First-principles data

At the r2SCAN level, Ca₂YRh₄Sb₃ (P4̄m2) shows a Fermi-level DOS including spin-orbit effects of 0.44 per eV per atom.
At the r2SCAN+rVV10 level, Sr₃Pa₂PuP₆ (C2/m) shows a Fermi-level DOS including spin-orbit effects of 0.63 per eV per atom.
According to r2SCAN, Sr₂PtCu₃As₄ (P4̄m2) has a Fermi-level DOS including spin-orbit effects of 0.37 per eV per atom.
At the r2SCAN+rVV10 level, Ca₂RhBi₂ (C2/m) shows a Fermi-level DOS including spin-orbit effects of 0.59 per eV per atom.